First-principles data

According to HSE, monoclinic Cd$_4$ZnBeSe$_6$ (Cm, #8) has a calculated band gap of 2.0 eV.
At the HSE level, orthorhombic ReLaSi$_2$ (Cmcm, #63) (on the lattice of LaMnSi2) shows a calculated band gap of 0.0 eV.
According to mBJ, rhombohedral ScLuB$_2$O$_6$ (R$\bar{3}$, #148) (+1% uniaxial strain along [0001], other dimensions held) has a calculated band gap of 5.7 eV.
According to evGW0@r²SCAN, InAl3P3Sb (Pmm2) (on the lattice of GaAl3P3Sb) has a calculated band gap of 1.6 eV.
At the GGA-PBEsol level, tetragonal MgCaCs$_2$Sb$_2$ (P$\bar{4}$m2, #115) (on the lattice of Cs2CaMgBi2) shows a calculated band gap of 1.1 eV.
According to HSE, ZnTa2O6 (C2/m) (on the lattice of CdTa2O6) has a calculated band gap of 5.5 eV. Experiment gives unstrained ZnTa2O6 (Pbcn) a band gap of 4.36 eV.
At the LC-ωPBE level, trigonal Sn$_3$TiC$_4$ (P3m1, #156) shows a calculated band gap of 6.0 eV.
According to HSE, cubic Pt$_2$Nb (Fd$\bar{3}$m, #227) has a calculated band gap of 0.0 eV.
At the r²SCAN level, tetragonal KHI$_2$ (I4/mcm, #140) (+1.5% biaxial strain in the (001) plane) shows a calculated band gap of 4.2 eV.
At the AM05 level, monoclinic Sn$_3$PdY$_2$ (Cm, #8) (on the lattice of Ca2PdSn3) shows a calculated band gap of 0.0 eV.
At the HSE level, triclinic AlSnNaF$_6$ (P1, #1) shows a calculated band gap of 5.7 eV.
At the HSE level, tetragonal InAuY$_2$ (P4/mmm, #123) shows a calculated band gap of 0.0 eV.
According to GGA-PBEsol, tetragonal ZnMg$_2$N$_2$ (I4/mmm, #139) (+2% uniaxial strain along [100], other dimensions held) has a calculated band gap of 0.3 eV.
At the r²SCAN level, orthorhombic Sn$_2$ScLa$_2$ (Immm, #71) (on the lattice of La2ScGe2) shows a calculated band gap of 0.0 eV.
At the HSE12+SOC level, BaPbSe2 (P63/mmc) (on the lattice of BaCaSe2) shows a calculated band gap of 1.7 eV.
According to GGA-PBEsol, tetragonal Na$_2$CsBN$_2$ (I4/mmm, #139) has a calculated band gap of 2.5 eV.
At the HSE level, orthorhombic SnRuMg (Pmmm, #47) shows a calculated band gap of 0.0 eV.
At the HSE06+D3(BJ) level, rock-salt ZnO (Fm$\bar{3}$m, #225) shows a calculated band gap of 2.5 eV. When ZnO (P63mc) is measured, the band gap is 3.4 eV (298 K).
At the B3PW91 level, orthorhombic In$_3$Ir$_3$Zr$_2$HfMg$_3$ (Imm2, #44) shows a calculated band gap of 1.6 eV.
At the OFR2 level, orthorhombic Al$_3$GaP$_3$As (Pmm2, #25) shows a calculated band gap of 1.5 eV.
According to HSE, rhombohedral KTlF$_2$ (R$\bar{3}$m, #166) has a calculated band gap of 4.7 eV.
According to HSE06+D3(BJ), triclinic HfSeS$_4$ (P$\bar{1}$, #2) has a calculated band gap of 1.5 eV.
At the rSCAN level, tetragonal Bi$_2$SnHg (I$\bar{4}$2d, #122) shows a calculated band gap of 0.0 eV.
According to GGA-PBEsol, rhombohedral Al$_3$Y (R$\bar{3}$m, #166) has a calculated band gap of 0.0 eV.